{"formula": "triclinic Zr3PoCl7", "sg": "P1", "xc": "r²SCAN+rVV10", "in-plane effective electron mass m*e,∥ [m0]": 2.7, "conduction-band density-of-states effective mass [m0]": 4.9, "effective conduction band density of states (300 K) [per cm³]": 2.7e+20, "gap to the next-higher conduction band in the same spin channel [eV]": 0.12, "density of states effective mass of holes [m0]": 16, "Nv at 300 K [per cm³]": 1.5e+21}
{"formula": "triclinic LiPd(IO3)4", "sg": "P-1", "xc": "r²SCAN+rVV10", "in-plane effective electron mass m*e,∥ [m0]": 3.4, "conduction-band density-of-states effective mass [m0]": 4.0, "effective conduction band density of states (300 K) [per cm³]": 2e+20, "gap to the next-higher conduction band in the same spin channel [eV]": 0.10, "effective mass of a hole (m*h) [m0]": 34, "in-plane effective mass of holes [m0]": 26}
{"formula": "monoclinic CaMn5Br12", "sg": "C2/m", "xc": "r²SCAN+U+rVV10", "in-plane effective electron mass m*e,∥ [m0]": 1.1, "conduction-band density-of-states effective mass [m0]": 3.7, "effective conduction band density of states (300 K) [per cm³]": 1.8e+20, "gap to the next-higher conduction band in the same spin channel [eV]": 0.00, "spin splitting between the conduction band edges [eV]": 0.12, "effective mass of a hole (m*h) [m0]": 2.7}
{"formula": "orthorhombic Tl2PbSiO4", "sg": "Pmn21", "xc": "r²SCAN+rVV10", "in-plane effective electron mass m*e,∥ [m0]": 0.58, "conduction-band density-of-states effective mass [m0]": 2.7, "effective conduction band density of states (300 K) [per cm³]": 1.1e+20, "spacing of the two lowest CBs [eV]": 0.00, "effective mass of a hole (m*h) [m0]": 1.3, "in-plane effective mass of holes [m0]": 1.1}
{"formula": "CuC6N2H4SCl", "sg": "Ima2", "xc": "r²SCAN+rVV10", "in-plane effective electron mass m*e,∥ [m0]": 4.8, "conduction-band density-of-states effective mass [m0]": 4.9, "effective conduction band density of states (300 K) [per cm³]": 2.7e+20, "spacing of the two lowest CBs [eV]": 0.11, "effective mass of a hole (m*h) [m0]": 7.0, "in-plane effective mass of holes [m0]": 4.8}
{"formula": "monoclinic BiTe2", "sg": "C2/m", "xc": "r²SCAN+rVV10", "in-plane effective electron mass m*e,∥ [m0]": 0.14, "conduction-band density-of-states effective mass [m0]": 0.50, "effective conduction band density of states (300 K) [per cm³]": 8.8e+18, "spacing of the two lowest CBs [eV]": 0.08, "effective mass of a hole (m*h) [m0]": 0.20, "in-plane effective mass of holes [m0]": 0.14}
{"formula": "monoclinic Bi2F7", "sg": "P21/m", "xc": "r²SCAN+rVV10", "in-plane effective electron mass m*e,∥ [m0]": 4.4, "conduction-band density-of-states effective mass [m0]": 4.9, "effective conduction band density of states (300 K) [per cm³]": 2.7e+20, "spacing of the two lowest CBs [eV]": 0.00, "effective mass of a hole (m*h) [m0]": 1.7, "in-plane effective mass of holes [m0]": 1.2}
{"formula": "monoclinic PbMnI4", "sg": "C2/m", "xc": "r²SCAN+U+rVV10", "in-plane effective electron mass m*e,∥ [m0]": 0.39, "conduction-band density-of-states effective mass [m0]": 1.4, "effective conduction band density of states (300 K) [per cm³]": 4.3e+19, "gap to the next-higher conduction band in the same spin channel [eV]": 0.02, "effective mass of a hole (m*h) [m0]": 0.84, "in-plane effective mass of holes [m0]": 0.71}
{"formula": "monoclinic In2Se2S", "sg": "C2/m", "xc": "r²SCAN+rVV10", "in-plane effective electron mass m*e,∥ [m0]": 0.16, "conduction-band density-of-states effective mass [m0]": 0.16, "effective conduction band density of states (300 K) [per cm³]": 1.6e+18, "spacing of the two lowest CBs [eV]": 0.23, "effective mass of a hole (m*h) [m0]": 0.83, "in-plane effective mass of holes [m0]": 1.4}
{"formula": "triclinic NaC3H2O3N3·H2O", "sg": "P-1", "xc": "r²SCAN+rVV10", "in-plane effective electron mass m*e,∥ [m0]": 5.3, "conduction-band density-of-states effective mass [m0]": 7.3, "effective conduction band density of states (300 K) [per cm³]": 5e+20, "spacing of the two lowest CBs [eV]": 0.11, "effective mass of a hole (m*h) [m0]": 18, "in-plane effective mass of holes [m0]": 20}
{"formula": "triclinic C2H10N2Nd2O16S4", "sg": "P-1", "xc": "r²SCAN+rVV10", "in-plane effective electron mass m*e,∥ [m0]": 3.0, "conduction-band density-of-states effective mass [m0]": 4.5, "effective conduction band density of states (300 K) [per cm³]": 2.4e+20, "spacing of the two lowest CBs [eV]": 0.16, "effective mass of a hole (m*h) [m0]": 14, "in-plane effective mass of holes [m0]": 12}
{"formula": "monoclinic Hg2CdGeF6", "sg": "C2/m", "xc": "r²SCAN+rVV10", "in-plane effective electron mass m*e,∥ [m0]": 0.77, "conduction-band density-of-states effective mass [m0]": 0.94, "effective conduction band density of states (300 K) [per cm³]": 2.3e+19, "spacing of the two lowest CBs [eV]": 2.34, "effective mass of a hole (m*h) [m0]": 2.9, "in-plane effective mass of holes [m0]": 4.3}
{"formula": "Bi2ZnO4", "sg": "C2/m", "xc": "r²SCAN+rVV10", "in-plane effective electron mass m*e,∥ [m0]": 0.42, "conduction-band density-of-states effective mass [m0]": 0.90, "effective conduction band density of states (300 K) [per cm³]": 2.1e+19, "spacing of the two lowest CBs [eV]": 0.14, "effective mass of a hole (m*h) [m0]": 1.4, "in-plane effective mass of holes [m0]": 1.0}
{"formula": "CuAmCl6", "sg": "C2/m", "xc": "r²SCAN+rVV10", "in-plane effective electron mass m*e,∥ [m0]": 1.4, "conduction-band density-of-states effective mass [m0]": 4.1, "effective conduction band density of states (300 K) [per cm³]": 2.1e+20, "gap to the next-higher conduction band in the same spin channel [eV]": 0.00, "spin splitting between the conduction band edges [eV]": 2.39, "effective mass of a hole (m*h) [m0]": 2.6}
{"formula": "monoclinic AuNbS3", "sg": "P21/m", "xc": "r²SCAN+rVV10", "in-plane effective electron mass m*e,∥ [m0]": 0.51, "conduction-band density-of-states effective mass [m0]": 0.93, "effective conduction band density of states (300 K) [per cm³]": 2.2e+19, "spacing of the two lowest CBs [eV]": 0.01, "effective mass of a hole (m*h) [m0]": 0.29, "in-plane effective mass of holes [m0]": 0.20}
{"formula": "monoclinic Ni5CoBr12", "sg": "C2/m", "xc": "r²SCAN+U+rVV10", "in-plane effective electron mass m*e,∥ [m0]": 3.3, "conduction-band density-of-states effective mass [m0]": 12, "effective conduction band density of states (300 K) [per cm³]": 1.1e+21, "gap to the next-higher conduction band in the same spin channel [eV]": 0.00, "spin splitting between the conduction band edges [eV]": 0.02, "effective mass of a hole (m*h) [m0]": 2.3}